compound  space group  system  experiment  method  remark  result
TiGeO4  C2/m, No. 12  (110)-oriented surface, 10.5 Å thick  -  HISS  -  ionization energy 9.44 eV
LiMgInO3  Imm2, No. 44  (010)-oriented surface, 4.3 Å thick  -  MGGAC  -  conduction band minimum below the vacuum level 2.78 eV
ordered Ba0.5Sr0.5  P63/mmc, No. 194  point defect V_{Ba}⁰, Ba-rich limit, 36-atom supercell  -  r2SCAN+SOC  doubtful: it includes the strain energy of another functional's geometry  E_f 1.07 eV
ZrGeSeTe3  Cmc21, No. 36  2D sheet, layer count 1  -  rVV10  -  conduction-band effective mass 0.46 m_0
MgGa5  C2/m  (010) surface, 8.0 Å film  -  MACE-MPA-0 (machine-learned potential)  -  E_surf 0.55 J m-2
Al5P2Sb3  Imm2  -  -  r²SCAN  -  formation enthalpy -0.41 eV per atom
CaNbBi2O8  Cmmm, No. 65  -  -  GGA-PBEsol  -  bulk elastic modulus 139 GPa
ordered Pt2Ge0.2Si0.8  C2/m, No. 12  (100)-oriented surface, 10.2 Å thick  -  GGA-PBEsol  -  mean density of states in a window of roughly ±0.2 eV centred on EF 0.351 states/eV per atom
ordered Hg0.8Zn0.2Se0.2Te0.8  I-4, No. 82  point defect Te_{i}⁰, relative to the pure elements, supercell of 30 atoms  -  OFR2  doubtful: it includes the strain energy of another functional's geometry  E_f 1.35 eV
Fe5Ni6Ge  Immm  (001) surface, 10.5 Å film  -  HSE  -  calculated bandgap energy 0.00 eV
D0c Pt3Al  -  point defect Ag_{Al}, 1 in every 8 substituted  -  GGA-PBEsol  -  mean density of states in a window of roughly ±0.4 eV centred on EF 0.647 states/eV per atom
ZrTi2N3  P-3m1  Pb substituting for Zr, 1 in 8  -  optB88-vdW  doubtful: it includes the strain energy of another functional's geometry  energy of substitution 7.98 eV
MnFe3Ni2  P4mm, No. 99  -  -  GGA-PBEsol  -  elastic stiffness constant C44 119.5 GPa; maximum site-projected spin moment 3.047 μ_B
antifluorite dimagnesium silicide  -  point defect Pd_{Mg}, 1 in every 32 substituted  undoped Mg2Si (cubic, Fm-3m): band gap = 0.77 eV  r²SCAN  -  calculated largest spacing between adjacent energy levels near the Fermi level 0.433 eV; calculated highest occupied to lowest unoccupied eigenvalue gap 0.000 eV
hafnium mononitride  P63/mmc, No. 194  (10-10)-oriented surface, 8.1 Å thick  -  r²SCAN  doubtful  mean density of states in a window of roughly ±0.2 eV centred on EF 0.318 states/eV per atom
Fe2O3  R-3c  -  band gap = 2.3 eV (hematite, 298 K, n-type)  HSE  doubtful: the run may have ended in a false, metastable or unconverged electronic or spin state  calculated bandgap energy 2.07 eV
V3Cu  Cmmm  (010) surface, 3.9 Å film  -  vdW-DF-C09  -  work function φ 4.09 eV
FeCoNi3  I4mm, No. 107  -  -  PET-OMat-S (machine-learned potential)  -  Voigt–Reuss–Hill shear modulus 75.83 GPa; VRH Young's modulus 199.2 GPa; elastic stiffness constant C11 328.6 GPa; elastic stiffness constant C12 67.60 GPa; elastic stiffness constant C13 139.2 GPa; elastic stiffness constant C33 254.9 GPa
Cs2SrCdCl6  Fm-3m, No. 225  point defect V_{Sr}⁰, 40-site supercell  -  r2SCAN+D4  -  total spin magnetic moment of the cell 1.998 μ_B; maximum site-projected spin moment 0.166 μ_B
Ca4Ga2N  I41/amd, No. 141  -  -  GGA-PBEsol  -  average volume per atom 22.4 Å³ per atom
Ag3AsSe4  P-43m, No. 215  point defect Si_{As}, 1 in every 4 substituted  -  GGA-PBEsol  -  energy of substitution -1.22 eV
RbAlS2  Ama2, No. 40  point defect S_{Al}⁰, 48-site supercell  -  LDA  -  total spin magnetic moment of the cell 1 μ_B; maximum site-projected spin moment 0.376 μ_B
TiPtS3Se  Cm, No. 8  point defect V_{S}⁰ (site 1 of 3), relative to the pure elements, supercell of 36 atoms  -  r2SCAN+rVV10  -  E_f 1.60 eV
TaNi2Al5  I4/mmm, No. 139  (100)-oriented surface, 9.8 Å thick  -  LDA  -  work function φ 4.45 eV